Calculated properties

PBE+D3 run on MgZnO2 in P3m1 (remark: doubtful: it includes the strain energy of another functional's geometry) finished: E − E(Amm2) = -7.88 meV atom⁻¹